crystal  space group  case  theory  remark  result
α-quartz O2Si  P3_221  O-site vacancy next to B incorporated on the Si sublattice, total spin moment of 0 μB in the +1 charge state and 1 μB in the 0 charge state, with a metastable structure in the 0 charge state  DD-r²SCAN  -  configuration-coordinate difference ΔQ between the q = +1 and q = 0 equilibrium geometries 10.51 amu^½ Å; maximum ionic displacement between the +1 and 0 charge states 0.96 angstrom
interstitial H near the interface of SiO2 on Si0.75Ge0.25(001) strained to Si  -  5.4 Å into the amorphous SiO2 from interface 1, bonded to 1 O at charge +1, bonded to 1 Si at charge -1  HSE06 hybrid DFT  one site in one model; a metastable level; this method missed its lab check; includes rebonding  configuration-coordinate difference ΔQ between the +1 and 0 charge states 4.8 amu^½ Å
diamond cubic Si  -  Cl interstitial next to the vacancy, total spin moment of 1 μB in the +2 charge state and 0 μB in the +1 charge state  HSE06 hybrid DFT  may be a broken-symmetry spin state  configuration-coordinate difference ΔQ between the q = +2 and q = +1 equilibrium geometries 1.53 amu^½ Å; maximum ionic displacement between the +2 and +1 charge states 0.20 angstrom
H interstitial near the interfaces of Hf0.5Zr0.5O2 on SiO2 on Si(001)  -  1.5 Å into the amorphous Hf0.5Zr0.5O2 from interface 3, the second interface of SiO2 with Hf0.5Zr0.5O2, bonded to 1 O at charge +1, bonded to 1 Hf at charge -1  HSE06 hybrid DFT  one site in one model; one charge is only metastable; this method missed its lab check; includes rebonding  configuration-coordinate difference ΔQ between the +1 and 0 charge states 4.3 amu^½ Å